Simulation summary

1. monoclinic Hf5Te8 (C2/m): r2SCAN E_form -0.93 eV/atom
2. hexagonal Ca2CuAl3 (P63/mmc): SevenNet-l3i5 (machine-learned potential) E_form -0.33 eV/atom
3. monoclinic TaSn2S3Te3 (Cm): PET-OMAD-S (machine-learned potential) (remark: doubtful: it includes the strain energy of another functional's geometry) E_form -0.37 eV/atom
4. orthorhombic PtNiCuRu (Imm2): MACE-MPA-0 (machine-learned potential) E_form 0.11 eV/atom
5. monoclinic Fe2Ni3 (C2/m): r2SCAN+rVV10 E_form -0.07 eV/atom
6. monoclinic Ca5Pt2 (C2/c): HSE06 (remark: doubtful: it includes the strain energy of another functional's geometry) E_form -0.71 eV/atom
7. tetragonal CaMnIrGe2 (I-4m2): vdW-DF2 (remark: doubtful: it includes the strain energy of another functional's geometry) E_form -0.37 eV/atom
8. orthorhombic Li3Ta2NbCo3Al3 (Imm2): r2SCAN E_form -0.31 eV/atom
9. orthorhombic NbCo5 (Cmmm): HSE06 (remark: doubtful: it includes the strain energy of another functional's geometry) E_form 0.00 eV/atom
10. tetragonal TiCo2Al3 (P4/mmm): PBEsol E_form -0.54 eV/atom
11. monoclinic Tl2ZrSe3 (P21/m): r2SCAN+rVV10 (remark: doubtful: it includes the strain energy of another functional's geometry) E_form -1.05 eV/atom
12. monoclinic LuWN3 (C2/c): r2SCAN E_form -1.21 eV/atom
13. tetragonal CuAlTeS (P-4): r2SCAN-L (remark: doubtful: it includes the strain energy of another functional's geometry) E_form -0.62 eV/atom
14. ReB2-type tungsten diboride (P63/mmc): PBEsol E_form -0.39 eV/atom
15. trigonal Ga8N3As4Sb (P3m1): PBEsol E_form -0.03 eV/atom
16. monoclinic AuAsTe (P21/c): PET-MAD-S 1.6 (machine-learned potential) E_form 0.01 eV/atom
17. monoclinic TiAg2Cu3Al4 (Cm): HSE06 (remark: doubtful: it includes the strain energy of another functional's geometry) E_form -0.04 eV/atom
18. rhombohedral IrCu3 (R-3m): r2SCAN+SOC (remark: doubtful: it includes the strain energy of another functional's geometry) E_form 0.05 eV/atom
19. hexagonal HfScNbB6 (P-6m2): PET-MAD-S 1.6 (machine-learned potential) E_form -1.00 eV/atom
20. triclinic In2Al3GaAs4Sb2 (P1): HSE06 E_form -0.41 eV/atom
21. orthorhombic Mn6GeGa (Amm2): SevenNet-0 (machine-learned potential) (remark: doubtful) E_form -0.04 eV/atom
22. Cu2HgGeTe2S2 (Pmn21): LDA (remark: doubtful: it includes the strain energy of another functional's geometry) E_form -0.19 eV/atom
23. monoclinic Cu2Ge3O8 (C2/m): r2SCAN+D3(BJ) (remark: not the ground state; doubtful: it includes the strain energy of another functional's geometry) E_form -1.44 eV/atom
24. orthorhombic TiRe3Pd10Cu2 (Pmmm): SevenNet-l3i5 (machine-learned potential) E_form 0.12 eV/atom